Simulation summary

Formula; Space group; Case; Theory; Remark; Largest spin moment on one atom [μB]
A-type Y2O3; P-3m1; Mo substituting for Y, 1 in 12; HSE06; doubtful: two programs disagree under PBEsol; 2.472